Simulation summary

aqueous Ge-Se scission with HF as the etching species (GeH2(OH)-SeGeH3 cluster for GeSe) (microsolvated by 3 extra waters, 1 mol/L etchant, associative route) was studied in r2SCAN-D4/SMD//B3LYP-D4 (remark: this method missed its lab check; the change with temperature is unreliable), where its log10 of the Eyring rate per bond in s⁻¹ (80 °C, 1 mol/L of etchant) equals 2.4.

The band of the symmetric C-H stretch of CH3 bonded to N (6 modes per cell) at the reacting site after the step Hf(NMe2)4 → Hf(NMe2)3* + NMe2* on Ru(0001), with a quarter layer of O in hcp hollows (2×2) (1.0 nm² cell) was studied in r2SCAN+rVV10 (remark: such values missed their lab check in r2SCAN+rVV10; the product may have lower forms), where its harmonic wavenumber of the band's lowest mode equals 2917 cm-1 and its harmonic wavenumber of the band's highest mode equals 2973 cm-1.

splitting of Rh(CH2CHCH2)3* into Rh(CH2CHCH2)2* and CH2CHCH2* on the (111) face of rhodium with preadsorbed iodine at 3.8 × 10¹⁴ cm⁻² (in-plane cell area 1.57 nm²) was studied in optB88-vdW//rev-vdW-DF2 (remark: the same calculation in rev-vdW-DF2 missed its lab check on clean surfaces' barriers; any barrier to entering the layer is left out; only an estimate, as no saddle converged), where its energy of the transition state relative to the gas-phase reactant equals -1.06 eV.

Within HISS, an N vacancy with 2 H atoms added near the interface between Si3N4 and the polar faces of Al0.25Ga0.75N (1.2 Å into the a-Si3N4 layer from interface 1 with the (0001) metal face of Al0.25Ga0.75N) (remark: one site in one model; not checked against measurements) is found to have a passivation reaction energy (negative if exothermic) exchanging atoms with H2 molecules (Fermi level at mid-gap of Al0.25Ga0.75N) of -1.16 eV.

The reaction O-SiMe2Cl* + H2O → O-SiMe2(OH)* + HCl (co-reactant's ligand exchange; following O-H* + SiMe2Cl2 → O-SiMe2Cl* + HCl; the grafted Si is bonded to one O of the surface) on α-cristobalite SiO2(101) with 4.9 single silanols per nm² (1.63 nm² cell) was studied in transition-state theory on HSE06-D3(BJ)//r2SCAN+rVV10 with a ωB97M-V cluster correction (remark: r2SCAN+rVV10 missed its lab check on barriers; a higher saddle may lie on the way), where its log10 of the rate constant of crossing the barrier in s⁻¹ (from the adsorbed state, 300 °C) equals 1.3 and its log10 of the rate constant of crossing the barrier in s⁻¹ (from the adsorbed state, 400 °C) equals 2.7.

Within rev-vdW-DF2, the MoCl4 adsorbate on a Mo/Si-terminated (110) slab of tetragonal MoSi2 is found to have a shortest bond from adsorbate Mo to surface Si of 2.49 Å, a shortest bond from adsorbate Mo to surface Mo of 3.07 Å, a shortest bond from adsorbate Cl to surface Mo of 2.51 Å and a longest Mo-Cl bond length within the adsorbate of 2.47 Å.

an extra Sb atom in amorphous W64B20N16 (relaxed from the largest voids, mean over sites) was studied in PBEsol on r2SCAN geometries (remark: not checked against measurements; a learned potential made the glass; the glass settled further at some sites), where its solution energy (against bulk Sb) equals 2.04 eV.

Within r2SCAN with half a core hole, an O atom (neighbours Zn at 1.95 Å (which has 4 O), Zn at 2.14 Å (4 O), In at 2.16 Å (5 O), In at 2.25 Å (5 O); 2.63 Å from the defect) at an O vacancy (charge 0; the missing O was bonded to 1 In and 3 Zn; nearest metals In at 1.7 Å, Zn at 2.0 Å, Zn at 2.3 Å, Zn at 2.5 Å and Zn at 3.4 Å) in amorphous multicomponent oxide with In, Ga and Zn cations in a mole ratio of 3:1:2 (broadened by 1 eV, energy scale aligned to the experimental peak of ZnO) (remark: such values missed their lab check; a learned potential made the glass; it may ionize in a larger cell) is found to have an onset of the O K-edge absorption (where the cross-section reaches 0.25 Mb) of 530.77 eV, a centroid of the O K-edge absorption (over 528 to 548 eV) of 538.32 eV, a peak energy of the O K-edge absorption (1st of 4 peaks) of 533.3 eV, a peak energy of the O K-edge absorption (2nd of 4 peaks) of 535.5 eV, a peak energy of the O K-edge absorption (3rd of 4 peaks) of 538.3 eV and a peak energy of the O K-edge absorption (4th of 4 peaks) of 544.4 eV.